r2SCAN+rVV10 predicts that the reaction CoCp(CO)2 → Co(C5H5)(CO)* + CO* (CoCp(CO)2 = dicarbonyl(cyclopentadienyl)cobalt) at a full inhibitor layer of acetic acid (bound by AcOH → C2H3O2* + ½ H2; 6.7 per nm²), less one molecule per cell, on clean copper (111) surface (A = 1.48 nm² per cell) (remark: the inhibitors move aside, over an unknown barrier) has a reacting Co-C distance at the transition state of 2.71 Å, a reacting Co-Cu distance at the transition state of 3.89 Å and a reacting C-Cu distance at the transition state of 2.88 Å.
r2SCAN+rVV10 predicts that the reaction Co(CO)3(NO) → Co(CO)2(NO)* + CO* at a full inhibitor layer of (dimethylamino)trimethylsilane (bound by SiMe3(NMe2) → SiC5H14N* + ½ H2; 1.9 per nm²) on clean ruthenium (0001) surface (A = 1.57 nm² per cell) (remark: the inhibitors move aside, over an unknown barrier) has a reacting Co-C distance at the transition state of 2.60 Å, a reacting Co-Ru distance at the transition state of 2.58 Å and a reacting C-Ru distance at the transition state of 2.04 Å.